Computed values

Formula; Space group; Case; Functional; Result
cubic francium molybdenum silver iodide (Fr2MoAgI6); Fm-3m; -; DFT-PBEsol; "Poisson's ratio (Hill average) 0.331; longitudinal speed of sound in a polycrystal 2.517 km/s; transverse speed of sound in a polycrystal 1.265 km/s; elastic Debye temperature 125.6 K"
rhombohedral ZnSiN2 (zinc silicon nitride); R-3m; at 6 GPa; HSE06@PBE; calculated band gap 3.81 eV
PtSb2; Pnnm; -; DFT-HSE06; density of states within about 0.2 eV of the Fermi level 0.149 states/eV per atom
TiAl2; Cmmm; +6.75% shear strain between [100] and [001]; mBEEF; calculated band gap 0.00 eV